First-principles data

[DFT (PBEsol)] NbRu2 [P63/mmc, #194]: ρ_0λ within the basal plane = 5.651 10⁻¹⁶ Ω m², product of resistivity and electron mean free path along the c direction = 8.738 10⁻¹⁶ Ω m², ν_H = 0.373, polycrystalline P-wave velocity = 5.738 km s⁻¹, S-wave velocity of the polycrystalline material = 2.585 km s⁻¹, Debye temperature from elastic constants = 354.5 K
[DFT (PBEsol)] Sr3MgAg2 [P4/mmm, #123]: ρ_0λ within the basal plane = 12.42 10⁻¹⁶ Ω m², product of resistivity and electron mean free path along the c direction = 14.09 10⁻¹⁶ Ω m², ν_H = 0.268, polycrystalline P-wave velocity = 3.229 km s⁻¹, S-wave velocity of the polycrystalline material = 1.819 km s⁻¹, Debye temperature from elastic constants = 192.7 K